First-principles data

Compound; Symmetry; Functional; Distance to the next valence band [eV]
Ho3PON4; I4/mcm; r2SCAN; 0.74
Sr2PdTiO6; I4/m; r2SCAN; 0.00